crystal	space group	theory	remark	energy of mixing from Ga2BP3 and Ga2BSb3 in the Cc structure [meV/atom]
Ga₄B₂Sb₃P₃	P1	r²SCAN	doubtful: it includes the strain energy of another functional's geometry	97.91